{"formula": "tetragonal ZrHfSiGeO8", "sg": "I-4m2", "case": "(001) biaxial strain, ε = +3.6%", "xc": "DFT-PBE", "electron effective mass [m_e]": 2.54}
{"formula": "rhombohedral MgZnSn2O6 (magnesium zinc tin oxide)", "sg": "R3", "xc": "vdW-DF-cx", "electron effective mass [m_e]": 0.22}
{"formula": "trigonal KLiCu2Te2 (potassium lithium copper telluride)", "sg": "P-3m1", "xc": "DFT-PBEsol", "electron effective mass [m_e]": 0.16}
{"formula": "rhombohedral CuHFCl", "sg": "R3m", "case": "biaxially strained by +2% in the (0001) plane, cell otherwise fixed", "xc": "r2SCAN+D4", "electron effective mass [m_e]": 0.39}